{"formula": "Ni6HfGe4", "sg": "P-6m2, No. 187", "case": "neutral vacant Ge site (Va_Ge) (6-fold site), 33 atoms per supercell, pure elements as reference", "xc": "mBEEF", "remark": "doubtful: it includes the strain energy of another functional's geometry", "ΔEf [eV]": 2.38}
{"formula": "NiSeO3", "sg": "Pnma", "case": "(100) surface, 11.7 Å film", "xc": "HISS", "remark": "not the ground state", "ionization potential (IP) [eV]": 8.28}
{"formula": "V5Ru2Fe", "sg": "I4/mmm, No. 139", "xc": "SevenNet-0 (machine-learned potential)", "V/N [A^3/atom]": 13.2}
{"formula": "V4ZnC2S", "sg": "P-6m2, No. 187", "case": "(11-20) slab, 7.5 Å thick", "xc": "HSE06", "remark": "doubtful: it includes the strain energy of another functional's geometry", "γ_surf [J/m^2]": 2.32}